DFT results

Calculations on a t-HfO₂ (110) slab in vacuum (P42/nmc, 8 cation layers) (Miller indices referred to a 3.6 × 3.6 × 5.2 Å cell, clean surface) with r2SCAN+rVV10 (remark: not checked against measurements; it may have no barrier to the lower form; only metastable) yield a mean bond length of oxygen with 2 cation neighbours on the face of higher vacuum level E_vac of 2.03 Å, a mean Bader charge on O atoms coordinated to 2 cations on the higher-vacuum-level face of -1.27 e, a mean bond length of oxygen with 3 cation neighbours on the face of higher vacuum level E_vac of 2.09 Å, a mean Bader charge on O atoms coordinated to 3 cations on the higher-vacuum-level face of -1.32 e, a mean bond length of oxygen with 4 cation neighbours on the face of higher vacuum level E_vac of 2.24 Å and a mean Bader charge on O atoms coordinated to 4 cations on the higher-vacuum-level face of -1.34 e.